Simulation summary

Mg<sub>2</sub>CrGa<sub>3</sub> in Cmcm, #63 | r2SCAN meta-GGA | log-log slope of magnetic moment versus volume 1.01 | hydrostatic bulk modulus 68.9 GPa
C36 TiCo<sub>2</sub> | r2SCAN meta-GGA | log-log slope of magnetic moment versus volume 1.67 | hydrostatic bulk modulus 174 GPa
CoZn3 in I4/mmm | r2SCAN meta-GGA | log-log slope of magnetic moment versus volume 1.52 | hydrostatic bulk modulus 125 GPa
Fe<sub>3</sub>NiAs<sub>8</sub> in P2/m, #10 | r2SCAN meta-GGA | log-log slope of magnetic moment versus volume 3.73 | hydrostatic bulk modulus 114 GPa
Ti<sub>2</sub>AgC in P6<sub>3</sub>/mmc, #194 | r2SCAN meta-GGA | log-log slope of magnetic moment versus volume 3.20 | hydrostatic bulk modulus 131 GPa
La<sub>3</sub>P<sub>2</sub> in P-3m1, #164 | r2SCAN+rVV10 | log-log slope of magnetic moment versus volume -1.83 | hydrostatic bulk modulus 44.5 GPa
Ag<sub>6</sub>MnF<sub>12</sub> in R-3, #148 | r2SCAN+U | log-log slope of magnetic moment versus volume -0.28 | hydrostatic bulk modulus 63.5 GPa
WNi<sub>4</sub>Pt<sub>5</sub> in P4/mmm, #123 | r2SCAN meta-GGA | log-log slope of magnetic moment versus volume 1.18 | hydrostatic bulk modulus 241 GPa
CoRhZnAl in F-43m | r2SCAN meta-GGA | log-log slope of magnetic moment versus volume 2.23 | hydrostatic bulk modulus 169 GPa
cuprokalininite (CuCr<sub>2</sub>S<sub>4</sub>) | r2SCAN meta-GGA | log-log slope of magnetic moment versus volume 0.61 | hydrostatic bulk modulus 97.5 GPa
Zr<sub>2</sub>Fe<sub>2</sub>Al in Cmmm, #65 | r2SCAN meta-GGA | log-log slope of magnetic moment versus volume 1.26 | hydrostatic bulk modulus 117 GPa
D019 Mn3Ga in P63/mmc | r2SCAN meta-GGA | log-log slope of magnetic moment versus volume 0.66 | hydrostatic bulk modulus 84.3 GPa